Simulation summary

Be31InPTe31 in Cm / r²SCAN / ρ_calc: 4.98 g/cm³ / energy of cohesion: 3.48 eV per atom
Bi₆MoO₁₂ in R3̄, No. 148 / r²SCAN / ρ_calc: 8.75 g/cm³ / E_compound − E_competing phases: 31 meV/atom / energy of cohesion: 4.29 eV per atom